Computed values

BaY₂NiO₅ (100) surface (Immm, orthorhombic), terminated by BaY₂NiO₅ over BaY₂NiO₅
functional: r2SCAN+U
surface energy: 1.34 J/m2

IrIn₃ (010) surface (Pnma, orthorhombic), terminated by In over IrIn
functional: r²SCAN
surface energy: 0.94 J/m2